Simulation summary

Crystal & System & Functional & Remark & Result \\
\hline
reaction Rh(C2H4)2(Cp)* → Rh(C2H4)(Cp)* + C2H4* on Rh(100) & - & harmonic transition-state theory on optB88-vdW//rev-vdW-DF2 & the same calculation in rev-vdW-DF2 missed its lab check on barriers; a bond is so stretched that an adsorbate may be little more than its pieces; a pose with a barely broken bond is lower; an earlier saddle may be higher & 300 °C reverse rate constant per site at unit coverages, log10(k/s⁻¹) 3.5 \\
reaction Si2H6* → 2 SiH3* on Si-terminated IrSi(011) (axes b < a < c) precovered with 4.4 PF3 per nm² & lateral cell area: 1.57 nm² & harmonic transition-state theory on r²SCAN+rVV10//rev-vdW-DF2 & the same calculation in rev-vdW-DF2 missed its lab check on clean surfaces' barriers; an adsorbed state may be short-lived; only an estimate, as no saddle converged; further bonds break past the saddle & 300 °C reverse rate constant per site at unit coverages, log10(k/s⁻¹) -8.7 \\
elementary step Al(CH$_{3}$)$_{2}$(ads) + CuI(ads) → Al(CH$_{3}$)$_{2}$I(ads) + Cu(ads) on θ-CuAl$_{2}$(101) (Al/Cu termination) & - & harmonic transition-state theory on RPBE//rev-vdW-DF2 & an adsorbate has partly split & 300 °C reverse rate constant per site at unit coverages, log10(k/s⁻¹) 10.4 \\
SiI$_{3}$N(C(CH$_{3}$)(NCH$_{3}$))(CH$_{3}$)* → Me-amd* + SiI$_{3}$* on the Co/Si-terminated CoSi$_{2}$(110) surface & Me-amd: N,N'-dimethylacetamidinate & harmonic transition-state theory on r²SCAN+rVV10//rev-vdW-DF2 & the same calculation in rev-vdW-DF2 missed its lab check on barriers; the saddle is mainly another motion than the bond's breaking; further bonds break past the saddle & 300 °C reverse rate constant per site at unit coverages, log10(k/s⁻¹) -11.6; log10 of the reaction probability per gas-surface collision at 300 °C -2.2 \\
dissociation of adsorbed Ta(CH$_{3}$)$_{2}$(NH$_{2}$)Cl$_{2}$ to adsorbed Ta(CH$_{3}$)(NH$_{2}$)Cl$_{2}$ and CH$_{3}$ on N-terminated ε-TaN(10$\bar{1}$1) & - & harmonic transition-state theory on optB88-vdW//rev-vdW-DF2 & the same calculation in rev-vdW-DF2 missed its lab check on barriers & 300 °C reverse rate constant per site at unit coverages, log10(k/s⁻¹) 2.9 \\
dissociation of adsorbed N$_{2}$H$_{4}$ into 2 adsorbed NH$_{2}$ on Ir(111) at an acac precoverage of 3.1 nm⁻² & 1.61 nm² cell, acac: acetylacetonate & harmonic transition-state theory on r²SCAN+rVV10//rev-vdW-DF2 & the same calculation in rev-vdW-DF2 missed its lab check on clean surfaces' barriers; the layer rearranges into a lower form than its reference; the layer has a lower arrangement that the search missed; the search may have missed a lower arrangement of the layer & 300 °C reverse rate constant per site at unit coverages, log10(k/s⁻¹) 8.4 \\
reaction HCl* → Cl* + H* on Ru/Si-terminated CsCl-type RuSi(110) precovered with 6.2 P per nm² & lateral cell area: 0.97 nm² & harmonic transition-state theory on r²SCAN+rVV10//rev-vdW-DF2 & the same calculation in rev-vdW-DF2 missed its lab check on clean surfaces' barriers; the surface itself rearranges & 300 °C reverse rate constant per site at unit coverages, log10(k/s⁻¹) 6.7 \\
nitrogen transfer to the surface (HCN* → CH* + N*) on Si-terminated NbSi$_{2}$(10$\bar{1}$2) with an initial Si adatom density of 3.9 nm⁻² & lateral cell area: 1.53 nm² & harmonic transition-state theory on rev-vdW-DF2 & this method missed its lab check on clean surfaces' barriers; the surface itself rearranges; an adsorbed state may be short-lived; the search may have missed a lower arrangement of the layer & 300 °C reverse rate constant per site at unit coverages, log10(k/s⁻¹) -5.2 \\
reaction Ru(CH2CHCHCH2)(PhEt)* + O* → Ru(PhEt)* + CH2CHCHCH2O* on Ru(10-15) & PhEt: ethylbenzene & harmonic transition-state theory on optB88-vdW//rev-vdW-DF2 & the same calculation in rev-vdW-DF2 missed its lab check on barriers; an adsorbate's ring lies on the surface, and has nearly left its metal; only an estimate, as no saddle converged & 300 °C reverse rate constant per site at unit coverages, log10(k/s⁻¹) -1.3 \\